Calculations on a bilayer of WSSe (S-W-Se from the bottom) on WSSe (Se-W-S from the bottom) with its upper layer shifted 5/12 of the cell's long diagonal from AbA AbA stacking (at +4% biaxial strain, sites lettered from the bottom, anions in capitals, AbA BcB is at 1/3) with r2SCAN+rVV10 (remark: not checked against measurements) yield a total energy referenced to the AbA BcB-stacked structure of 9.95 meV per unit cell, a vertical distance between the nearest atomic planes of adjacent layers of 3.106 Å and a Δφ (electrostatic potential in vacuum, above minus below) of -47.9 mV.